{"formula": "YAG (YAG)", "case": "substitutional chromium impurity at the aluminum site, substitutional site 16a, coordination number 6 with O ligands, mean bond length at the site 1.92 Å", "xc": "r²SCAN", "closest chromium–oxygen distance, charge state 0 [Å]": 1.99, "Cr displacement from the ideal lattice site, charge state 0 [Å]": 0.00, "closest chromium–oxygen distance, charge state -1 [Å]": 2.04, "Cr displacement from the ideal lattice site, charge state -1 [Å]": 0.00}
{"formula": "HfZrO4", "sg": "P-1", "case": "interstitial Cr, an ordered alloy", "xc": "DD-RSH-CAM", "closest chromium–oxygen distance, charge state -3 [Å]": 1.94}
{"formula": "MgO", "sg": "Fm-3m", "case": "interstitial Cr", "xc": "DD-RSH-CAM", "remark": "the guest may have taken a host atom's site", "closest chromium–oxygen distance, charge state +4 [Å]": 1.78}